Simulation summary

| Formula | Space group | Functional | Result |
|---|---|---|---|
| yttrium niobium oxide Y₆NbO₁₂ | R-3 | r²SCAN | formation energy -3.61 eV/atom |
| KSr₄P₂I₃ | P-3m1 | r²SCAN | bulk modulus 27 GPa |